Relaxed structures from a DFT study of Sn on Ga's site at the As core of the Lomer edge dislocation in GaAs (F-43m)

They can include metastable forms and reference structures, such as a clean host or a free molecule. Learned potentials proposed many of the starting structures, and made any amorphous part.

The defect in the dipole's cell (As280Ga279Sn, charge +1), relaxed in r2SCAN:
560
Lattice="19.9079 -20.1493 -2.0116 19.9108 20.1493 1.9971 0 0 16.0337" pbc="T T T"
Ga 19.964 -18.003 0
As 22.051 -16.565 -0.008
As 18.097 -16.496 -0.001
Ga 24.429 -12.286 -0.01
Ga 20.44 -12.246 -0.007
Ga 16.545 -12.136 -0.004
Ga 12.63 -11.973 -0.004
As 26.508 -10.888 -0.011
As 18.532 -10.752 -0.007
As 22.453 -10.812 -0.01
As 10.614 -10.672 -0.004
As 14.637 -10.676 -0.006
Ga 8.634 -6.675 -0.003
Ga 12.597 -6.673 -0.006
Ga 16.495 -6.564 -0.006
Ga 20.362 -6.477 -0.009
Ga 24.366 -6.475 -0.01
Ga 28.447 -6.396 -0.011
Ga 32.581 -6.39 -0.012
As 10.614 -5.361 -0.004
As 6.729 -5.224 -0.003
As 14.502 -5.224 -0.006
As 18.352 -5.037 -0.008
As 22.312 -5.029 -0.009
As 26.345 -4.981 -0.011
As 34.697 -4.983 -0.012
As 30.51 -4.871 -0.011
Ga 9.401 -1.239 -0.005
Ga 11.835 -1.239 -0.004
Ga 5.563 -0.824 -0.002
Ga 15.676 -0.823 -0.006
Ga 1.564 -0.746 -0.001
Ga 19.686 -0.744 -0.008
Ga 23.717 -0.701 -0.009
Ga 37.393 -0.727 -0.014
Ga 27.793 -0.631 -0.011
Sn 33.29 -0.612 -0.012
As 19.564 -19.404 2
Ga 18.3 -15.082 2.006
Ga 22.261 -15.141 1.998
As 20.335 -13.667 1.998
As 24.348 -13.738 1.995
As 16.479 -13.514 2
Ga 18.528 -9.359 1.998
Ga 22.45 -9.368 1.995
Ga 26.492 -9.401 1.995
Ga 10.615 -9.329 2
Ga 14.625 -9.33 1.998
As 8.606 -8.016 2.002
As 12.623 -8.015 1.998
As 16.576 -7.932 1.998
As 20.468 -7.899 1.996
As 24.46 -7.932 1.994
As 28.505 -7.883 1.996
Ga 10.616 -4.029 2
Ga 6.849 -3.864 2.001
Ga 14.385 -3.863 1.999
Ga 18.156 -3.626 1.996
Ga 22.12 -3.598 1.995
Ga 34.872 -3.554 2.004
Ga 26.195 -3.53 1.995
Ga 30.435 -3.403 2.001
As 8.792 -2.511 2
As 12.44 -2.513 2
As 5.125 -2.214 2.002
As 16.108 -2.214 1.998
As 20.044 -2.148 1.997
As 24.048 -2.118 1.996
As 37.007 -2.12 1.996
As 28.195 -2.025 1.999
Ga 8.187 1.909 2.002
Ga 13.05 1.908 1.999
Ga 4.061 2.097 2.005
Ga 17.178 2.096 1.997
Ga 21.187 2.144 1.997
Ga 25.122 2.207 1.999
Ga 35.951 2.248 2.045
Ga 28.779 2.69 2.008
Ga 32.257 2.715 2.04
As 10.617 3.105 2
As 6.243 3.467 2.001
As 14.992 3.466 2
As 19.096 3.582 1.998
As 23.064 3.636 1.997
As 26.759 3.938 1.997
As 34.286 3.945 1.994
As 30.511 4.29 2
Ga 8.598 7.714 2.001
Ga 12.633 7.714 2
Ga 16.712 7.862 1.999
Ga 20.704 7.897 1.997
Ga 24.596 8.008 1.996
Ga 28.509 8.174 1.994
As 10.615 9.239 2
As 14.631 9.262 1.999
As 18.69 9.333 1.998
As 22.61 9.395 1.996
As 26.502 9.471 1.995
Ga 24.648 13.584 1.995
Ga 16.776 13.671 1.999
Ga 20.781 13.669 1.997
As 18.829 15.119 1.998
As 22.79 15.111 1.997
As 32.813 -2.105 2.099
Ga 19.957 -18.001 4.004
As 22.048 -16.566 4
As 18.081 -16.508 4.003
Ga 24.429 -12.286 3.999
Ga 20.441 -12.245 4.003
Ga 16.545 -12.135 4.004
Ga 12.629 -11.973 4.005
As 26.509 -10.888 3.999
As 18.532 -10.752 4.002
As 22.454 -10.811 4
As 10.613 -10.671 4.005
As 14.637 -10.676 4.003
Ga 8.634 -6.675 4.006
Ga 12.597 -6.673 4.002
Ga 16.495 -6.563 4.002
Ga 20.363 -6.476 4
Ga 24.368 -6.473 3.999
Ga 28.453 -6.391 4.002
Ga 32.582 -6.389 3.997
As 10.615 -5.361 4.004
As 6.729 -5.224 4.006
As 14.502 -5.223 4.003
As 18.352 -5.037 4.001
As 22.314 -5.028 4
As 26.348 -4.98 4
As 34.702 -4.99 4.009
As 30.515 -4.869 4.011
Ga 9.4 -1.238 4.004
Ga 11.834 -1.239 4.005
Ga 5.559 -0.824 4.007
Ga 15.676 -0.823 4.003
Ga 1.551 -0.744 4.01
Ga 19.687 -0.744 4.001
Ga 23.719 -0.7 4.001
Ga 37.343 -0.699 4.003
Ga 27.803 -0.62 4.007
Ga 33.249 -0.601 4.04
As 7.752 0.529 4.006
As 13.481 0.529 4.003
As 3.682 0.694 4.008
As 17.553 0.694 4.001
As 21.582 0.744 4.001
As 25.616 0.817 4.002
As 35.446 0.818 4.007
As 29.274 1.34 4.001
As 31.763 1.342 4.006
Ga 10.617 4.63 4.005
Ga 6.404 4.908 4.006
Ga 14.831 4.907 4.004
Ga 18.883 5.006 4.002
Ga 22.849 5.053 4.001
Ga 26.674 5.311 4.003
Ga 34.374 5.318 4.005
Ga 30.52 5.59 4.006
As 8.582 6.212 4.005
As 12.651 6.211 4.004
As 16.794 6.41 4.003
As 20.812 6.474 4.001
As 24.66 6.632 4.001
As 28.509 6.843 4.001
As 32.533 6.841 3.998
Ga 10.612 10.74 4.004
Ga 14.645 10.749 4.003
Ga 18.693 10.777 4.002
Ga 22.614 10.788 4
Ga 26.515 10.817 3.999
As 16.681 12.215 4.004
As 20.673 12.248 4.002
As 24.564 12.216 3.999
As 12.629 12.268 4.004
Ga 19.029 16.544 4.004
Ga 22.99 16.522 4.001
As 21.102 18.001 4.001
As 19.561 -19.405 6.005
Ga 18.295 -15.088 6.005
Ga 22.259 -15.141 6.004
As 20.332 -13.67 6.004
As 24.347 -13.739 6.003
As 16.477 -13.517 6.006
Ga 18.528 -9.357 6.006
Ga 22.451 -9.366 6.003
Ga 26.494 -9.4 6.003
Ga 10.615 -9.328 6.008
Ga 14.625 -9.329 6.006
As 8.606 -8.015 6.01
As 12.623 -8.014 6.007
As 16.577 -7.931 6.006
As 20.469 -7.899 6.004
As 24.461 -7.931 6.003
As 28.506 -7.882 6.005
Ga 10.616 -4.029 6.008
Ga 6.848 -3.864 6.01
Ga 14.386 -3.863 6.007
Ga 18.157 -3.625 6.005
Ga 22.124 -3.598 6.004
Ga 26.209 -3.523 6.003
Ga 34.841 -3.521 6.005
Ga 30.508 -3.36 6.006
As 8.792 -2.511 6.008
As 12.44 -2.513 6.009
As 5.124 -2.214 6.011
As 16.109 -2.214 6.006
As 20.045 -2.149 6.005
As 24.053 -2.119 6.004
As 37 -2.12 6.001
As 28.213 -2.025 6.005
As 32.831 -2.03 6.012
Ga 8.186 1.909 6.01
Ga 13.05 1.908 6.008
Ga 4.058 2.097 6.012
Ga 17.178 2.096 6.006
Ga 21.188 2.145 6.005
Ga 25.124 2.207 6.006
Ga 35.932 2.217 6.01
Ga 28.788 2.683 6.006
Ga 32.259 2.688 6.008
As 10.616 3.105 6.009
As 6.242 3.466 6.01
As 14.992 3.466 6.008
As 19.096 3.582 6.006
As 23.065 3.636 6.005
As 26.766 3.933 6.003
As 34.283 3.934 6.001
As 30.522 4.279 6.003
Ga 8.598 7.715 6.009
Ga 12.633 7.714 6.008
Ga 16.712 7.862 6.007
Ga 20.704 7.897 6.005
Ga 24.595 8.009 6.005
Ga 28.508 8.177 6.005
As 10.616 9.24 6.009
As 14.63 9.262 6.008
As 18.689 9.333 6.007
As 22.609 9.395 6.005
As 26.5 9.473 6.004
Ga 24.648 13.585 6.003
Ga 16.778 13.668 6.012
Ga 20.781 13.67 6.006
As 18.83 15.118 6.009
As 22.79 15.111 6.005
Ga 19.957 -18.001 8.006
As 22.048 -16.566 8.007
As 18.081 -16.508 8.007
Ga 24.429 -12.286 8.006
Ga 20.441 -12.245 8.006
Ga 16.545 -12.135 8.008
Ga 12.629 -11.972 8.009
As 26.509 -10.889 8.006
As 18.532 -10.752 8.009
As 22.454 -10.811 8.006
As 10.613 -10.671 8.012
As 14.637 -10.675 8.01
Ga 8.634 -6.674 8.015
Ga 12.597 -6.673 8.011
Ga 16.496 -6.563 8.011
Ga 20.364 -6.476 8.008
Ga 24.371 -6.471 8.007
Ga 28.46 -6.382 8.006
Ga 32.583 -6.38 8.005
As 10.615 -5.361 8.013
As 6.729 -5.224 8.014
As 14.503 -5.223 8.011
As 18.353 -5.037 8.009
As 22.315 -5.028 8.008
As 26.351 -4.978 8.006
As 34.698 -4.98 8.004
As 30.522 -4.857 8.005
Ga 9.4 -1.238 8.012
Ga 11.834 -1.239 8.013
Ga 5.558 -0.823 8.015
Ga 15.676 -0.823 8.011
Ga 1.548 -0.743 8.016
Ga 19.687 -0.744 8.009
Ga 23.721 -0.699 8.008
Ga 37.334 -0.697 8.003
Ga 27.809 -0.619 8.006
Ga 33.24 -0.616 8.004
As 7.752 0.529 8.014
As 13.481 0.529 8.012
As 3.681 0.694 8.016
As 17.553 0.694 8.01
As 21.583 0.744 8.009
As 25.617 0.816 8.008
As 35.437 0.817 8.003
As 29.279 1.341 8.006
As 31.768 1.342 8.004
Ga 10.617 4.63 8.013
Ga 6.403 4.908 8.014
Ga 14.831 4.907 8.012
Ga 18.884 5.006 8.01
Ga 22.849 5.052 8.009
Ga 26.677 5.308 8.007
Ga 34.373 5.312 8.004
Ga 30.523 5.582 8.005
As 8.582 6.211 8.013
As 12.651 6.211 8.012
As 16.794 6.41 8.011
As 20.813 6.474 8.009
As 24.663 6.63 8.008
As 28.513 6.838 8.006
As 32.534 6.839 8.004
Ga 10.614 10.742 8.013
Ga 14.644 10.75 8.012
Ga 18.693 10.776 8.012
Ga 22.614 10.788 8.009
Ga 26.515 10.819 8.008
As 16.682 12.213 8.015
As 20.673 12.248 8.01
As 24.563 12.218 8.008
As 12.63 12.27 8.014
Ga 22.988 16.523 8.01
Ga 19.022 16.55 8.012
As 21.099 18 8.01
As 19.564 -19.404 10.011
Ga 18.3 -15.082 10.003
Ga 22.261 -15.141 10.01
As 20.335 -13.667 10.01
As 24.347 -13.739 10.011
As 16.479 -13.514 10.012
Ga 18.528 -9.358 10.013
Ga 22.45 -9.367 10.011
Ga 26.493 -9.4 10.009
Ga 10.615 -9.329 10.016
Ga 14.625 -9.33 10.014
As 8.606 -8.016 10.018
As 12.623 -8.015 10.015
As 16.577 -7.932 10.015
As 20.469 -7.899 10.013
As 24.46 -7.932 10.01
As 28.506 -7.883 10.007
Ga 10.616 -4.029 10.017
Ga 6.848 -3.864 10.018
Ga 14.386 -3.863 10.016
Ga 18.157 -3.625 10.013
Ga 22.124 -3.598 10.012
Ga 26.209 -3.523 10.009
Ga 34.841 -3.522 10.004
Ga 30.508 -3.36 10.005
As 8.792 -2.511 10.017
As 12.44 -2.513 10.017
As 5.124 -2.214 10.019
As 16.109 -2.214 10.015
As 20.045 -2.149 10.013
As 24.053 -2.119 10.011
As 37 -2.12 10.005
As 28.213 -2.025 10.008
As 32.831 -2.03 9.997
Ga 8.186 1.909 10.018
Ga 13.05 1.908 10.016
Ga 4.058 2.097 10.019
Ga 17.178 2.097 10.014
Ga 21.188 2.145 10.013
Ga 25.124 2.207 10.01
Ga 35.932 2.217 9.995
Ga 28.788 2.683 10.006
Ga 32.259 2.688 10.001
As 10.616 3.105 10.017
As 6.242 3.466 10.018
As 14.992 3.466 10.016
As 19.096 3.582 10.014
As 23.065 3.636 10.013
As 26.766 3.933 10.01
As 34.283 3.934 10.007
As 30.522 4.279 10.008
Ga 8.599 7.715 10.017
Ga 12.633 7.714 10.017
Ga 16.712 7.862 10.016
Ga 20.705 7.896 10.014
Ga 24.595 8.009 10.011
Ga 28.508 8.176 10.008
As 10.616 9.24 10.017
As 14.63 9.262 10.016
As 18.691 9.331 10.015
As 22.609 9.395 10.012
As 26.501 9.473 10.011
Ga 24.647 13.585 10.012
Ga 16.772 13.676 10.016
Ga 20.78 13.671 10.014
As 18.828 15.119 10.015
As 22.789 15.111 10.014
Ga 19.964 -18.003 12.011
As 22.051 -16.565 12.015
As 18.097 -16.496 12.01
Ga 24.429 -12.286 12.015
Ga 20.44 -12.246 12.016
Ga 16.545 -12.135 12.016
Ga 12.63 -11.973 12.018
As 26.509 -10.888 12.014
As 18.532 -10.752 12.018
As 22.453 -10.812 12.015
As 10.614 -10.672 12.021
As 14.637 -10.676 12.019
Ga 8.634 -6.675 12.023
Ga 12.597 -6.673 12.019
Ga 16.495 -6.563 12.019
Ga 20.363 -6.476 12.016
Ga 24.368 -6.473 12.014
Ga 28.453 -6.391 12.01
Ga 32.582 -6.389 12.013
As 10.615 -5.361 12.021
As 6.729 -5.224 12.022
As 14.503 -5.224 12.02
As 18.352 -5.037 12.017
As 22.313 -5.028 12.016
As 26.348 -4.98 12.012
As 34.702 -4.991 12
As 30.515 -4.869 12
Ga 9.4 -1.238 12.02
Ga 11.834 -1.239 12.021
Ga 5.559 -0.823 12.023
Ga 15.676 -0.823 12.019
Ga 1.551 -0.744 12.023
Ga 19.687 -0.744 12.017
Ga 23.719 -0.7 12.014
Ga 37.343 -0.699 12.004
Ga 27.803 -0.62 12.006
Ga 33.249 -0.601 11.969
As 7.752 0.529 12.022
As 13.481 0.529 12.02
As 3.682 0.694 12.024
As 17.553 0.694 12.018
As 21.582 0.744 12.017
As 25.616 0.817 12.015
As 35.446 0.818 11.998
As 29.274 1.34 12.011
As 31.763 1.342 12.003
Ga 10.617 4.63 12.021
Ga 6.404 4.908 12.022
Ga 14.831 4.907 12.02
Ga 18.883 5.006 12.018
Ga 22.849 5.052 12.017
Ga 26.674 5.311 12.011
Ga 34.374 5.318 12.003
Ga 30.52 5.59 12.004
As 8.582 6.212 12.021
As 12.651 6.211 12.021
As 16.794 6.41 12.02
As 20.812 6.474 12.018
As 24.66 6.632 12.015
As 28.509 6.843 12.012
As 32.533 6.842 12.011
Ga 10.614 10.742 12.021
Ga 14.644 10.75 12.02
Ga 18.694 10.776 12.018
Ga 22.615 10.787 12.017
Ga 26.516 10.817 12.016
As 16.682 12.212 12.017
As 20.673 12.247 12.018
As 24.564 12.216 12.016
As 12.63 12.27 12.019
Ga 22.988 16.523 12.018
Ga 19.022 16.55 12.017
As 21.099 18 12.017
As 32.813 -2.105 13.909
As 19.581 -19.4 14.022
Ga 18.297 -15.083 14.021
Ga 22.26 -15.142 14.021
As 20.334 -13.669 14.021
As 24.347 -13.739 14.019
As 16.479 -13.513 14.023
Ga 18.528 -9.359 14.022
Ga 22.45 -9.368 14.019
Ga 26.492 -9.401 14.018
Ga 10.615 -9.329 14.025
Ga 14.625 -9.33 14.023
As 8.606 -8.016 14.027
As 12.623 -8.015 14.023
As 16.577 -7.932 14.023
As 20.468 -7.9 14.021
As 24.46 -7.932 14.019
As 28.505 -7.883 14.016
Ga 10.616 -4.029 14.025
Ga 6.849 -3.865 14.026
Ga 14.385 -3.864 14.024
Ga 18.156 -3.626 14.021
Ga 22.12 -3.599 14.02
Ga 34.873 -3.554 14.005
Ga 26.195 -3.53 14.017
Ga 30.436 -3.402 14.01
As 8.792 -2.511 14.025
As 12.44 -2.513 14.025
As 5.125 -2.214 14.027
As 16.108 -2.214 14.023
As 20.044 -2.149 14.021
As 24.048 -2.118 14.02
As 37.008 -2.12 14.01
As 28.195 -2.025 14.014
Ga 8.187 1.909 14.026
Ga 13.05 1.908 14.024
Ga 4.061 2.097 14.027
Ga 17.178 2.096 14.022
Ga 21.187 2.144 14.021
Ga 25.122 2.207 14.018
Ga 35.951 2.248 13.96
Ga 28.78 2.69 14.004
Ga 32.257 2.715 13.97
As 10.617 3.105 14.025
As 6.243 3.467 14.026
As 14.992 3.466 14.025
As 19.096 3.582 14.023
As 23.064 3.636 14.021
As 26.759 3.938 14.016
As 34.286 3.945 14.013
As 30.511 4.29 14.011
Ga 8.598 7.715 14.025
Ga 12.633 7.714 14.025
Ga 16.712 7.862 14.024
Ga 20.704 7.897 14.022
Ga 24.596 8.008 14.02
Ga 28.509 8.174 14.018
As 10.616 9.24 14.025
As 14.63 9.262 14.024
As 18.69 9.333 14.024
As 22.61 9.395 14.021
As 26.502 9.471 14.02
Ga 24.648 13.584 14.02
Ga 16.778 13.667 14.02
Ga 20.782 13.669 14.022
As 18.83 15.118 14.02
As 22.79 15.111 14.021
As 7.754 0.53 16.031
As 13.482 0.529 16.028
As 3.688 0.695 16.033
As 17.553 0.694 16.026
As 21.582 0.744 16.026
As 25.614 0.819 16.025
As 35.576 0.887 16.019
As 29.234 1.356 16.023
As 31.713 1.451 16.021
Ga 10.617 4.63 16.03
Ga 6.403 4.908 16.031
Ga 14.831 4.907 16.029
Ga 18.884 5.006 16.027
Ga 22.849 5.052 16.026
Ga 26.676 5.309 16.023
Ga 34.375 5.318 16.021
Ga 30.525 5.585 16.022
As 8.581 6.211 16.03
As 12.651 6.211 16.029
As 16.795 6.41 16.028
As 20.813 6.474 16.027
As 24.662 6.631 16.024
As 28.513 6.839 16.023
As 32.535 6.84 16.021
Ga 10.612 10.74 16.03
Ga 14.645 10.749 16.029
Ga 18.693 10.777 16.028
Ga 22.614 10.787 16.025
Ga 26.515 10.817 16.025
As 16.681 12.215 16.028
As 20.673 12.248 16.026
As 24.564 12.216 16.025
As 12.629 12.268 16.029
Ga 19.029 16.544 16.025
Ga 22.99 16.521 16.026
As 21.102 18.001 16.025
